[HSE06] (110)-oriented Ruddlesden-Popper Ca2MnO4 surface in I41/acd, O termination above Ca4Mn2O6, from the bulk band edges: conduction band minimum below the vacuum level = 3.35 eV
[r²SCAN+rVV10] (201)-oriented tetragonal BaTe3 surface in P-421m, half a layer of Ba termination above 3 Te, from the bulk band edges: conduction band minimum below the vacuum level = 3.58 eV